When ordered Cd0.5Hg0.5Te (100) (No. 31) (thickness t = 9.2 Å) is calculated with PBE, the E_vac − E_CBM is 3.95 eV.

We ran HSE06+D3(BJ) on a sheet of GaSe and found that its E_vac − E_CBM is 3.44 eV.

When zinc-blende AlAs (110) (No. 216) (thickness t = 6.0 Å) is calculated with r2SCAN+D3(BJ), the E_vac − E_CBM is 4.97 eV. In experiments on AlAs (F-43m), the electron affinity is 3.5 eV (approximate value).

When a 2D form of Sb2Se3 (No. 62) (N = 2 layers) is calculated with PBE+D3(BJ), the E_vac − E_CBM is 4.23 eV. As measured, Sb2Se3 (Pnma) has an electron affinity of 4.15 eV.

When the (11-20) surface of GaBNP (R3m) (6.4 Å film) is calculated with PBE+D4, the E_vac − E_CBM is 4.02 eV.

We ran PBEsol+D3 on AlGaNAs (11-20) (No. 156) (thickness t = 5.3 Å) and found that its E_vac − E_CBM is 4.61 eV.

We ran PBEsol on ordered Ga0.25Al0.75N (11-20) (No. 156) (thickness t = 7.8 Å) and found that its E_vac − E_CBM is 3.31 eV.

We ran rVV10 on a 2D form of WZnO4 (No. 15) (N = 3 layers) and found that its E_vac − E_CBM is 4.55 eV.

When the (11-20) surface of Al2PAs (R3m) (3.9 Å film) is calculated with PBE+D3(BJ), the E_vac − E_CBM is 3.76 eV.

We ran rSCAN on VTaO5 (010) (No. 11) (thickness t = 5.6 Å) and found that its E_vac − E_CBM is 4.94 eV.

We ran PBEsol on InAs (001) (No. 205) (thickness t = 7.5 Å) (remark: doubtful: the cells may differ in a second way, such as a distortion that only some of them made, so their differences needn't come from the stated change) and found that its E_vac − E_CBM is 4.07 eV. In the lab, InAs (zincblende, F-43m) shows an electron affinity of 4.9 eV (298 K).

We ran LDA on GaKF4 (100) (No. 119) (thickness t = 11.2 Å) and found that its E_vac − E_CBM is 4.27 eV.

When GaInNAs (11-20) (No. 156) (thickness t = 5.6 Å) is calculated with PBEsol, the E_vac − E_CBM is 4.53 eV.

We ran PBEsol on the (001) facet of iron pyrite (FeS2) (thickness t = 5.3 Å) (remark: doubtful) and found that its E_vac − E_CBM is 4.50 eV.

When In2O3 (100) (No. 60) (thickness t = 11.9 Å) is calculated with vdW-DF-C09, the E_vac − E_CBM is 4.96 eV. In experiments on In2O3 (Ia-3), the electron affinity is 4.5 eV.

We ran LDA on chalcopyrite InLiTe2 (110) (thickness t = 9.2 Å) and found that its E_vac − E_CBM is 4.24 eV.

When a 2D form of GeBiSbTe4 (No. 160) (N = 2 layers) is calculated with LDA (remark: doubtful), the E_vac − E_CBM is 4.40 eV.

When substitutional phosphorus on the sulfur site (P_S) in a sheet of In6TeSe3S2 (1 out of 6) is calculated with PBEsol (remark: doubtful), the E_vac − E_CBM is 5.64 eV.

When the (10-10) surface of ScInGa2O6 (P-3m1) (5.7 Å film) is calculated with PBEsol, the E_vac − E_CBM is 4.58 eV.

We ran PBEsol on the (010) surface of HfZrS4 (P21/m) (3.8 Å film) and found that its E_vac − E_CBM is 4.67 eV.

We ran r2SCAN on β-Si3N4 (0001) (thickness t = 4.4 Å) and found that its E_vac − E_CBM is 4.46 eV. In the lab, Si3N4 (amorphous) shows an electron affinity of 2.1 eV.

We ran HSE06@PBE on SnHfS4 (110) (No. 74) (thickness t = 5.1 Å) and found that its E_vac − E_CBM is 4.49 eV.

When HfSnO4 (100) (No. 65) (thickness t = 13.5 Å) is calculated with HSE06@PBE, the E_vac − E_CBM is 5.53 eV.

We ran HSE03 on a sheet of GeBi2Te4 (R-3m) (2 layers) and found that its E_vac − E_CBM is 4.20 eV.

When the (010) surface of Zn3SSeTe (Cm) (4.1 Å film) is calculated with LDA, the E_vac − E_CBM is 3.34 eV.

When Sn3PbO8 (010) (No. 65) (thickness t = 6.9 Å) is calculated with PBEsol0, the E_vac − E_CBM is 6.92 eV.

When a 2D form of MoCrW2O12 (No. 8) (1 layer thick) is calculated with vdW-DF-C09 (remark: doubtful), the E_vac − E_CBM is 6.67 eV.

We ran PBEsol on anatase HfO2 (100) (thickness t = 8.0 Å) and found that its E_vac − E_CBM is 2.53 eV. As measured, HfO2 (phase not stated) has an electron affinity of 2.7 eV.

When a 2D form of WSSe (No. 164) (N = 2 layers) is calculated with LDA, the E_vac − E_CBM is 3.68 eV.

When a 2D form of ordered In0.75Ga0.25Se is calculated with HSE06 (remark: doubtful), the E_vac − E_CBM is 3.96 eV.

When a 2D form of Sb2Te3 (in-plane strain ε_xx = ε_yy = -0.5%) is calculated with PW91, the E_vac − E_CBM is 3.83 eV.

When Zn5SSe2Te2 (11-20) (No. 160) (thickness t = 6.2 Å) is calculated with PBE, the E_vac − E_CBM is 3.71 eV.